First-principles data

Tb2ZrAl9 (P4/mmm), (001) surface by r2SCAN -> γ_surf 1.32 J/m^2
Bi2PdO4(112) (P4/ncc) by r2SCAN -> γ_surf 0.62 J/m^2
Hf3O(11-23) (R-3c) by r²SCAN+rVV10 -> γ_surf 2.24 J/m^2
Zr4TiN5(101) (C2/m) by r2SCAN -> γ_surf 1.54 J/m^2
Pt2CdSb (Fm-3m), (110) surface by r²SCAN+rVV10 -> γ_surf 0.88 J/m^2
RhPt3Si8 (Pm-3m), (111) surface by r2SCAN -> γ_surf 0.92 J/m^2
Gd3Zn11(031) (Immm) by r2SCAN -> γ_surf 1.30 J/m^2
HoZrAl4(100) (F-43m) by r2SCAN -> γ_surf 1.70 J/m^2
W3Re (Pm-3n), (211) surface by r2SCAN -> γ_surf 3.67 J/m^2
Sc3Au2Hg3(11-21) (P-62m) by r2SCAN -> γ_surf 1.04 J/m^2
W2Mn3Si (P63/mmc), (20-21) surface by r2SCAN -> γ_surf 2.73 J/m^2
ThAuAl2(131) (Cmcm) by r2SCAN -> γ_surf 1.20 J/m^2
L12 Ni3Ge(110) by r2SCAN -> γ_surf 2.15 J/m^2
Co5Ir2(20-1) (C2/m) by r2SCAN -> γ_surf 2.42 J/m^2
MgPtBe4(111) (F-43m) by r2SCAN -> γ_surf 2.06 J/m^2
Heusler CuAuZn2(331) by PBEsol -> γ_surf 1.21 J/m^2
antiperovskite MgCo3C(111) by r2SCAN -> γ_surf 2.18 J/m^2
BiAl2S4 (P4/nnc), (210) surface by r²SCAN+rVV10 -> γ_surf 0.48 J/m^2
HfCu2P2(10-12) (P-3m1) by r2SCAN -> γ_surf 0.88 J/m^2
Ca3Zr2O7(001) (Cmcm) by r2SCAN (remark: may be polar) -> γ_surf 2.92 J/m^2
Fe2Co5Ga(201) (Pbam) by r2SCAN -> γ_surf 2.23 J/m^2
sodium sulphite(01-12) (P-3) by r2SCAN -> γ_surf 0.46 J/m^2
Li2ReBr6 (R-3), (01-15) surface by r²SCAN+rVV10 -> γ_surf 0.20 J/m^2
Pd4InSb(012) (Pnma) by r2SCAN -> γ_surf 1.04 J/m^2
umangite (Cu3Se2), (102) face by r2SCAN -> γ_surf 0.42 J/m^2
Ba11Sr4MgO16(001) (I4/mmm) by r2SCAN -> γ_surf 0.43 J/m^2
orthorhombic lanthanum yttrium oxide(110) by r2SCAN -> γ_surf 1.32 J/m^2
In4GeS3(101) (I4/mmm) by r2SCAN -> γ_surf 0.46 J/m^2
Sr2FeTaO6(001) (P2_1/c) by r2SCAN -> γ_surf 1.26 J/m^2
Ca2Rh3Si(0001) (R-3m) by r2SCAN -> γ_surf 1.36 J/m^2
Ti13Pb3(011) (Pmm2) by r2SCAN -> γ_surf 1.44 J/m^2
Mn3Co4Ge(001) (I4/mmm) by RPBE -> γ_surf 1.89 J/m^2